{"compound": "KInS", "space_group": "#63", "method": "HSE06", "calculated lowest direct bandgap [eV]": 0.968}
{"compound": "In₂Ga₅P₇", "space_group": "#160", "method": "LDA", "calculated lowest direct bandgap [eV]": 0.801}